Calculated properties

| formula | space group | functional | remark | result |
|---|---|---|---|---|
| PrCoAl4 | Pmma | r2SCAN | metallic, and in good metals electrons carry most of the heat | Pugh's ductility index (B/G) 1.37; P-wave velocity VP 6.26 km/s; transverse speed of sound 3.80 km/s; mean acoustic wave velocity 4.20 km/s; Debye temperature 480 K; κph,min 1.1 W/(m·K) |
| C15H8O7S | P-1 | r2SCAN+rVV10 | - | mean Bader effective charge QB of C 0.26 e; mean Bader effective charge QB of H 0.09 e; mean Bader effective charge QB of O -1.24 e; mean Bader effective charge QB of S 3.95 e |
| Nb6PtCu | Pm-3 | r2SCAN | - | electronic density of states N(EF) with SO coupling 1.18 per eV per atom; E_coh (SOC) 6.11 eV per atom |
| Ni3Zn2Ga | P4/mmm | r2SCAN | - | mean Bader effective charge QB of Ni -0.27 e; mean Bader effective charge QB of Zn 0.24 e; mean Bader effective charge QB of Ga 0.34 e |
| Ba2Au4BiSb3 | P-4m2 | r2SCAN+rVV10 | - | mean Bader effective charge QB of Ba 1.34 e; mean Bader effective charge QB of Au -0.74 e; mean Bader effective charge QB of Bi 0.17 e; mean Bader effective charge QB of Sb 0.03 e |
| Rh2SbO6 | P42/mnm | r2SCAN | - | fractional change in magnetic moment per fractional change in volume 0.25; bulk modulus −V(∂P/∂V) 241 GPa |
| LiNiCo2F8 | Cmmm | r2SCAN+U | - | average Bader volume of Li 3.0 Å^3; average Bader volume of Ni 8.7 Å^3; average Bader volume of Co 8.1 Å^3; average Bader volume of F 12.9 Å^3 |
| Ba2BiSnS5 | Cmc21 | r2SCAN+rVV10 | - | plasma frequency ωp 2.31 eV; square root of the mean-square Fermi velocity 5.64 ×10⁵ m/s; product of resistivity and mean free path 69.4 ×10⁻¹⁶ Ω m²; plasma frequency along the direction where it is lowest 0.20 eV; maximum plasma frequency 3.96 eV; product of resistivity and electron mean free path along the most favourable axis 24.8 ×10⁻¹⁶ Ω m² |
| BaBiO3 | Imma | r2SCAN | - | Ba 5d partial density of states at the Fermi level per eV per Ba atom 0.008; Bi 6s partial density of states at the Fermi level per eV per Bi atom 0.23; Bi 6p partial density of states at the Fermi level per eV per Bi atom 0.055; O 2p partial density of states at the Fermi level per eV per O atom 0.18 |
| Y5IrPd4 | P4/mmm | r2SCAN | - | spectral reflectance R(λ) at 450 nm 34 %; spectral reflectance R(λ) at 550 nm 47 %; spectral reflectance R(λ) at 633 nm 58 %; spectral reflectance R(λ) at 650 nm 59 % |
| VRh4Zn3 | R-3m | r2SCAN | - | mean Bader effective charge QB of V 1.31 e; mean Bader effective charge QB of Rh -0.64 e; mean Bader effective charge QB of Zn 0.42 e |
| MgInSi | P21/m | r2SCAN | - | EFG Vzz (Mg) 0.66 ×10²¹ V/m²; EFG asymmetry parameter η at the Mg site 0.90; Mg quadrupolar coupling magnitude 3.15 MHz; Mg NQR frequency ν_NQR (highest line) 0.848 MHz; EFG Vzz (In) -15.0 ×10²¹ V/m²; EFG asymmetry parameter η at the In site 0.34 |
| ScCoAs2 | P4/nmm | r2SCAN | - | Co atomic magnetic moment μ(Co) 0.70 μ_B |
| TmFe2Si2 | I4/mmm | r2SCAN | - | average Bader volume of Tm 14.5 Å^3; average Bader volume of Fe 13.1 Å^3; average Bader volume of Si 17.6 Å^3 |
| TlPb2Ta3O10 | P4/mmm | r2SCAN | - | calculated electronic band gap 2.40 eV |
| Ti3Fe2Pd2As4 | Pm | r2SCAN | - | resistivity × MFP, worst axis 107 ×10⁻¹⁶ Ω m²; charge-current spin polarization Pj -37 % |
| Hf2TiB2 | Immm | r2SCAN | - | Re(ε) at 633 nm 6.1; imaginary relative permittivity (2nk) at 633 nm 19 |
| Ni6GaAl2 | P-3m1 | r2SCAN | - | spectral reflectance R(λ) at 450 nm 48 %; spectral reflectance R(λ) at 550 nm 55 %; spectral reflectance R(λ) at 633 nm 61 %; spectral reflectance R(λ) at 650 nm 62 % |
| ScPd5B | P4/mmm | r2SCAN | - | Sc 3d orbital occupancy per atom 1.7; occupied Sc 3d band center relative to the Fermi level -2.46 eV; Pd 4d orbital occupancy per atom 9.3; occupied Pd 4d band center relative to the Fermi level -2.85 eV; B 2p orbital occupancy per atom 2.4; occupied B 2p band center relative to the Fermi level -3.67 eV |
| Sr4Zn3Ga | Pmm2 | r2SCAN | - | volume magnetization μ0M 0.034 T; spin polarization P at the Fermi energy 4 % |
| ferrous molybdate | P21/c | r2SCAN+U shifted to the HSE06 gap | - | long-wavelength index of refraction 2.15; ion-clamped dielectric constant 4.61; refractive index at 589 nm 2.26; long-wavelength refractive-index anisotropy 0.048; birefringence value (Δn) at λ = 589 nm 0.060; lowest photon energy with direct absorption coefficient α_dir ≥ 1 μm⁻¹ 2.73 eV |
| Pt2FeGa | I4/mmm | r2SCAN | - | Pt atomic magnetic moment μ(Pt) 0.19 μ_B; Fe atomic magnetic moment μ(Fe) 3.23 μ_B; Ga atomic magnetic moment μ(Ga) -0.04 μ_B |
| Tl2CuCrSe4 | C2/c | HSE06 | - | calculated Eg (one spin channel) 2.27 eV |
| YRh4Sn6 | I-42m | r2SCAN | - | EFG Vzz (Y) 9.05 ×10²¹ V/m²; EFG asymmetry parameter η at the Y site 0.00; EFG Vzz (Rh) -4.23 ×10²¹ V/m²; EFG asymmetry parameter η at the Rh site 0.19 |
| Ca2Zn3InGa4 | P-4m2 | r2SCAN | metallic, and in good metals electrons carry most of the heat | Pugh's ductility index (B/G) 1.67; P-wave velocity VP 4.50 km/s; transverse speed of sound 2.60 km/s; mean acoustic wave velocity 2.88 km/s; Debye temperature 317 K; κph,min 0.74 W/(m·K) |
| La3Ni4Cu2 | C2/m | r2SCAN | - | ε2^inter(0.5 eV) 59; ε2^inter(0.75 eV) 31; ε2^inter(1 eV) 26; ε2^inter(1.25 eV) 28; ε2^inter(1.5 eV) 31; ε2^inter(2 eV) 24 |
| NASICON Na4Zr2Si3O12 | - | r2SCAN | - | Pugh's ductility index (B/G) 1.65; P-wave velocity VP 7.39 km/s; transverse speed of sound 4.28 km/s; mean acoustic wave velocity 4.75 km/s; Debye temperature 603 K; κph,min 1.6 W/(m·K) |
| Ca2Ir2GaSn3 | Cm | r2SCAN | - | mean Bader effective charge QB of Ca 1.39 e; mean Bader effective charge QB of Ir -1.60 e; mean Bader effective charge QB of Ga 0.15 e; mean Bader effective charge QB of Sn 0.09 e |
| Ra2TcF8 | C2/m | r2SCAN | - | mean Bader effective charge QB of Ra 1.79 e; mean Bader effective charge QB of Tc 2.43 e; mean Bader effective charge QB of F -0.75 e |
| LiTlRuBr6 | P312 | r2SCAN+rVV10 shifted to the HSE06 gap | - | n(E ⊥ c) at 589 nm 2.65; index of refraction for c-polarized light (589 nm) 2.71 |
| IrPt3 | R-3m | r2SCAN | - | Ir 5d orbital occupancy per atom 7.8; occupied Ir 5d band center relative to the Fermi level -3.60 eV; Pt 5d orbital occupancy per atom 8.9; occupied Pt 5d band center relative to the Fermi level -3.64 eV |
| Ba2Pt3AgGa4 | P-4m2 | r2SCAN | - | electronic density of states N(EF) with SO coupling 0.56 per eV per atom |